DFT results

NiSi2 (space group Fm-3m), (111) surface, 9.4 Å film
functional: PBE
mean distance to the nearest neighbour: 2.328 Å
distance between the film's outermost nuclei: 7.595 Å
shortest distance between two atoms: 2.317 Å